DFT results

Q: What does rev-vdW-DF2 give for the reaction CuI* + Al* → AlI* + Cu* on Cu(111) (remark: this method missed its lab check; the saddle is only one stage's, and another may be higher; a lower minimum lies just before the saddle; DFT didn't follow the whole path; the top lies below the separated reactants or products)?
A: The E<sub>a</sub> relative to separately adsorbed reactants is -0.12 eV.

Q: What does r2SCAN+rVV10//rev-vdW-DF2 give for the reaction Ni(CH3CH(CH2)CH3)(tmeda)Cl* + H* → Ni(tmeda)Cl* + CH3CH(CH3)CH3* on Al-terminated NiAl(100) (tmeda: tetramethylethylenediamine) (remark: the same calculation in rev-vdW-DF2 missed its lab check; a lower path, on which other bonds change too, may exist; the barrier may be far too high, as the path may not begin at the reactant's lowest pose; only an estimate, as no saddle converged)?
A: The E<sub>a</sub> relative to separately adsorbed reactants is 1.08 eV.

Q: What does optB88-vdW//rev-vdW-DF2 give for the reaction MoH2Cp2* + H* → MoHCp2* + H2* on Mo/Si-terminated tetragonal MoSi2(110) (remark: the same calculation in rev-vdW-DF2 missed its lab check)?
A: The E<sub>a</sub> relative to separately adsorbed reactants is 0.41 eV.

Q: What does rev-vdW-DF2 give for the reaction Zr(CH<sub>3</sub>)Br<sub>3</sub>* + H* → ZrBr<sub>3</sub>* + CH<sub>4</sub>* on Al-terminated D023-ZrAl<sub>3</sub>(110) (remark: this method missed its lab check)?
A: The E<sub>a</sub> relative to separately adsorbed reactants is 0.98 eV.

Task: estimate the optB88-vdW//rev-vdW-DF2 result for the reaction cyclo[CCH(O)CH2CH2CHCHCH2CH2]* + O* → cyclo[CCH(O)CH2CH2CCHCH2CH2]* + OH* on Ir(100) (remark: the same calculation in rev-vdW-DF2 missed its lab check).
Answer: E<sub>a</sub> relative to separately adsorbed reactants 1.35 eV

Task: estimate the RPBE//rev-vdW-DF2 result for the reaction Ti(N(CH3)2)2Cl2* + H* → Ti(N(CH3)2)Cl2* + HN(CH3)2* on Si-terminated C54-TiSi2(111) precovered with 13.9 H per nm² (1.36 nm² cell) (remark: the surface itself rearranges; the layer rearranges into a higher form than its reference, and a lower one may exist; may include a further rebuilding of the surface; the barrier may be too low, as DFT didn't follow the whole path; DFT didn't follow the whole path).
Answer: E<sub>a</sub> relative to separately adsorbed reactants 2.24 eV

Q: What does rev-vdW-DF2 give for the reaction HfNI* + H* → HfN* + HI* on Hf/N-terminated HfN(100) (remark: this method missed its lab check; freeing the products takes more than this barrier; the path's real top is probably higher; only an estimate, as no saddle converged; a reactant or product has no intact minimum)?
A: The E<sub>a</sub> relative to separately adsorbed reactants is 2.53 eV.

Q: What does rev-vdW-DF2 give for the reaction Ru(acac)2(CO)2* + O* → Ru(CH3C(O)CHC(CH2)O)(acac)(CO)2* + OH* on Ru(10-15) precovered with 5.9 O per nm² (1.69 nm² cell, acac: acetylacetonate) (remark: this method missed its lab check on clean surfaces' barriers; the layer rearranges into a higher form than its reference, and a lower one may exist; the search may have missed a lower arrangement of the layer)?
A: The E<sub>a</sub> relative to separately adsorbed reactants is 1.54 eV.

Task: estimate the rev-vdW-DF2 result for the NH<sub>3</sub> + O → NH<sub>2</sub> + OH reaction with all species adsorbed on Si/Ti-terminated Ti<sub>5</sub>Si<sub>3</sub>(0001) (remark: this method missed its lab check; the program warned about an electronic state; an adsorbed atom has sunk below the surface).
Answer: E<sub>a</sub> relative to separately adsorbed reactants 1.90 eV

Q: What does rev-vdW-DF2 give for the reaction Al(C2H5)2* + CuI* → Al(C2H5)2I* + Cu* on Al/Cu-terminated θ-CuAl2(101) (remark: this method missed its lab check)?
A: The E<sub>a</sub> relative to separately adsorbed reactants is 0.09 eV.

Q: What does r2SCAN+rVV10//rev-vdW-DF2 give for Co(acac)3 + O → Co(acac)2 + CH<sub>3</sub>C(O)<sub>2</sub>CHC(CH<sub>3</sub>)O, all adsorbed on Co(0001) (acac: acetylacetonate) (remark: the same calculation in rev-vdW-DF2 missed its lab check; its magnetic state may differ from rev-vdW-DF2's; the barrier may be far too high, as the path may not begin at the reactant's lowest pose; DFT didn't follow the whole path)?
A: The E<sub>a</sub> relative to separately adsorbed reactants is 1.87 eV.

Q: What does r2SCAN+rVV10//rev-vdW-DF2 give for the reaction Rh(MeCp)(chd)* + O* → Rh(cyclo[CH2CHCHCHCHCH])(MeCp)* + OH* on Rh(211) precovered with 7.9 O per nm² (1.78 nm² cell, chd: 1,3-cyclohexadiene) (remark: the same calculation in rev-vdW-DF2 missed its lab check on clean surfaces' barriers; the layer rearranges into a higher form than its reference, and a lower one may exist; an adsorbate's ring lies on the surface, and has nearly left its metal; the slab's lower magnetic state isn't used)?
A: The E<sub>a</sub> relative to separately adsorbed reactants is 0.90 eV.

Q: What does rev-vdW-DF2 give for the surface step NH* + O* → OH* + N* on Si-terminated HfSi(210) (axes b < c < a) (remark: this method missed its lab check)?
A: The E<sub>a</sub> relative to separately adsorbed reactants is 1.80 eV.

Q: What does rev-vdW-DF2 give for the reaction Sc(Me-amd)Cp2* + H* → ScCp2* + HMe-amd* on Al/Sc-terminated Al3Sc(111) precovered with 6.9 H per nm² (2.03 nm² cell, HMe-amd: N,N'-dimethylacetamidine, Me-amd: N,N'-dimethylacetamidinate) (remark: this method missed its lab check on clean surfaces' barriers; the layer rearranges into a higher form than its reference, and a lower one may exist; the search may have missed a lower arrangement of the layer; only an estimate, as no saddle converged)?
A: The E<sub>a</sub> relative to separately adsorbed reactants is 2.29 eV.

Q: What does optB88-vdW//rev-vdW-DF2 give for the reaction CH3C(O)O* + O* → CH2C(O)O* + OH* on Pt(111) (remark: the same calculation in rev-vdW-DF2 missed its lab check)?
A: The E<sub>a</sub> relative to separately adsorbed reactants is 1.84 eV.

Q: What does RPBE//rev-vdW-DF2 give for the surface reaction Mo(CH<sub>3</sub>)Cl<sub>4</sub>(ads) + H(ads) → MoCl<sub>4</sub>(ads) + CH<sub>4</sub>(ads) on Mo(111) (remark: the path may rise further; a lower minimum lies just before the saddle; only an estimate, as no saddle converged; further bonds break past the saddle)?
A: The E<sub>a</sub> relative to separately adsorbed reactants is 0.27 eV.